formula & space group & functional & V/N [Å³ per atom] \\
\hline
Zr$_3$MoCu$_2$ & P4/mmm & PET-OMat-S (machine-learned potential) & 17.9 \\